Computed values

amorphous InGaZnO4 (cooled at 270 K/ps), O atom (of a hydroxyl; neighbours Zn at 2.00 Å (which has 4 O), In at 2.16 Å (5 O), In at 2.60 Å (6 O); H at 0.977 Å; 0.98 Å from the defect) at interstitial H (charge +1; as a hydroxyl; nearest metals Zn at 2.3 Å, In at 2.5 Å, Zn at 2.8 Å, In at 2.9 Å and Zn at 3.1 Å) | HSE06 on r2SCAN geometries (remark: such values missed their lab check; a learned potential made the glass) | ¹⁷O quadrupolar coupling constant C_Q -5.55 MHz | quadrupolar asymmetry parameter ηQ 0.61